Calculations on AgZn<sub>5</sub> (Cmmm) with r²SCAN yield a cell parameter a of 3.872 angstrom, a lattice constant b of 11.84 angstrom, a lattice parameter c of 3.843 angstrom, a mass per unit volume of 8.198 g/cc and a nearest-neighbor distance averaged over all atoms of 2.701 angstrom.
Calculations on LiMoPO (Pmma) with r²SCAN yield a cell parameter a of 5.852 angstrom, a lattice constant b of 3.108 angstrom, a lattice parameter c of 6.283 angstrom, a mass per unit volume of 4.356 g/cc, a nearest-neighbor distance averaged over all atoms of 2.058 angstrom and a smallest first-neighbour distance of phosphorus of 2.510 angstrom.